ordered Rb0.5K0.5ZnP in P-3m1 by GGA-PBEsol (remark: without LO-TO splitting) => highest zone-center phonon frequency 322 cm-1
ordered In0.5Ga0.25Al0.25P in Cm, -3.6% biaxial strain in the (100) plane, other dimensions held by evGW0@PBEsol => calculated smallest direct gap 1.885 eV
titanium sulfide TiS2 in P4_2/mnm by GFN1-xTB (tight binding) (remark: doubtful: it relaxed to a cell whose proportions differ from the given one's by over 8%; without LO-TO splitting) => highest zone-center phonon frequency 376 cm-1
Ag-In-Sn compound AgInSn in P2/m by GGA-PBEsol => lowest optical phonon at the zone centre (negative if imaginary) 35.55 cm⁻¹, electron-phonon coupling constant λ 0.656, electrons' mean free path at 300 K 7.686 nm
ordered AuIn0.5Al0.5SSe in P1 by HSE => calculated band gap 2.54 eV
Cu2CdIn2Se5 in Cm by GGA-PBEsol (remark: without LO-TO splitting) => highest zone-center phonon frequency 222 cm-1
Ni-Cu compound NiCu in R-3m by WC => density of states within about 0.2 eV of the Fermi level 1.117 states/eV per atom, mean Fermi velocity 2.675 10⁵ m/s, spin polarisation near the Fermi level -59.46 %, largest spin moment on one atom 0.427 μB
tantalum tungsten zirconium carbide Ta2WZrC4 in Cmmm by rev-vdW-DF2 => density of states within about 0.2 eV of the Fermi level 0.308 states/eV per atom